Calculated properties

[r²SCAN] ordered Li0.5Na0.5BiTi2O6 in Amm2, No. 38 (remark: doubtful: two programs disagree under PBEsol): electron band mass = 0.70 m_e